Calculated properties

| formula | case | functional | remark | result |
|---|---|---|---|---|
| α-cristobalite SiO2(101) with 4.9 single silanols per nm² | reaction O-AlMeCl* + H2O + H2O → O-AlCl(OH)* + CH4 + H2O (co-reactant's ligand exchange; following O-H* + AlMe2Cl → O-AlMeCl* + CH4; the grafted Al is bonded to one O and one OH of the surface), 1.63 nm² cell | r2SCAN+rVV10 | - | Al–O distance for the bond formed in the reaction, in the product 1.71 Å |
| OH-terminated amorphous Al₂O₃ (7.2 OH nm⁻²) | reaction OH* + MeSO3H → O3SMe* + H2O (MeSO3H = methanesulfonic acid), 1.11 nm² supercell | r2SCAN+rVV10 | one patch of a glass that a learned potential made; the slab has a lower form | Al-O distance of the bond formed in the reaction, in the product geometry 1.84 Å |
| amorphous InGaZnO₄ with a surface OH concentration of 6.9 per nm² | reaction O-AlMe(OiPr)* + H2O → O-Al(OH)(OiPr)* + CH4 (co-reactant's ligand exchange; following O-H* + AlMe2(OiPr) → O-AlMe(OiPr)* + CH4; the grafted Al is bonded to two O of the surface), 1.16 nm² surface cell | r2SCAN+rVV10 | one patch of a glass that a learned potential made | Al–O distance for the bond formed in the reaction, in the product 1.70 Å |
| hydroxylated anatase TiO₂(001) with 4.7 terminal OH/nm² | reaction O-H* + AlMe3 → O-AlMe2* + CH4 (first ligand exchange), 1.28 nm² surface cell | r2SCAN+rVV10 | other bonds change too | Al–O distance for the bond formed in the reaction, in the product 1.86 Å |
| OH-covered Cu₂O(100) (5.6 bridging OH per nm²), a model for native Cu oxide | reaction O-H* + AlMe2(OiPr) → O-AlMe2* + iPrOH (AlMe2(OiPr) = isopropoxodimethylaluminium), 1.43 nm² supercell | r2SCAN+rVV10 | - | Al-O distance of the bond formed in the reaction, in the product geometry 1.77 Å |